Mg3HfNi4 (P4/mmm), (110) surface, 8.7 Å film / HISS / calculated Eg: 0.0 eV
lanthanum orthoantimonate (I4₁/a) / DFT-PBEsol / calculated Eg: 2.7 eV
LaZrSi (P4/nmm), (100) surface, 4.3 Å film / DFT-PBEsol / calculated Eg: 0.0 eV
AlInAsSb (1 0 0) (Pmmn), d_slab = 7.5 Å / DFT (LDA) / calculated Eg: 0.0 eV
Mo₃W₂V₃ (Immm) / AM05 / calculated Eg: 0.0 eV
Ti₄NO (I4₁md) / PBEsol+DMFT / calculated Eg: 0.0 eV
Ni₃Pt₃Mo (P6₃/m) / DFT-r2SCAN / calculated Eg: 0.0 eV
GaCo₂Ge (Fm3̄m) / DFT-HSE06 / calculated Eg: 0.0 eV
Te₂Se (R3m), two-dimensional crystal, 4L / HSE06+D3(BJ) / calculated Eg: 0.0 eV
Bi₃SbS₆, thin (110)-oriented layer, thickness t ≈ 8 Å (ordered-cell indices), O substitution at the outermost S sites / HSEsol / calculated Eg: 1.7 eV
Ba6Mg2In (Fmmm), (100) surface, 9.1 Å film / DFT-PBEsol / calculated Eg: 0.0 eV
Al₅Ni₂Co₂Rh (1 1 0) (P4/mmm), d_slab = 4.0 Å / PBEsol+SOC / calculated Eg: 0.0 eV